With r²SCAN+rVV10, we obtain for the band of the O-H stretch of hydrogen-bonded OH bonded to Si (the 3rd highest in wavenumber of 3 such; one mode per cell) at the reacting site after the step O-H* + SiMe3(OEt) → O-SiMe2(OEt)* + CH4 on a-SiO2 surface at a coverage of 4.1 OH/nm² (1.5 nm² cell) (remark: such values missed their lab check in r2SCAN+rVV10; one small patch, and a learned potential made the glass; the product may have lower forms; rough for a hydrogen-bonded group) an anharmonic frequency (Morse estimate) of 2922 cm-1.